Calculated properties

Al2CaGe2 in No. 139, (116) slab, slab: large by RPBE => oxygen adsorption energy calculated with the RPBE functional -1.81 eV